{"formula": "Ga2Al4P3As3", "sg": "P3m1", "xc": "PET-MAD-S 1.6 (machine-learned potential)", "frequency of the lowest Γ-point optical mode (negative values denote imaginary frequencies) [cm⁻¹]": 47.11, "mean phonon thermal conductivity κ_ph at a temperature of 300 K [W m⁻¹ K⁻¹]": 41.78, "300 K lattice thermal conductivity (LTC) transverse to the c axis [W m⁻¹ K⁻¹]": 47.97, "lattice contribution to the c-axis thermal conductivity at 300 K [W m⁻¹ K⁻¹]": 29.39, "isotopically pure lattice thermal conductivity κ_pure at 300 K, averaged over x, y and z [W m⁻¹ K⁻¹]": 42.44}